DFT results

According to PBE0-D3(BJ)//ωB97X-D3(BJ), formation of the SiH3⁺ fragment ion via e⁻ + B(SiH3) → B + SiH3⁺ + 2e⁻ in the gas phase (remark: not checked against measurements; a structure keeps a stray imaginary mode) has a thermochemical threshold energy at 0 K of 10.69 eV.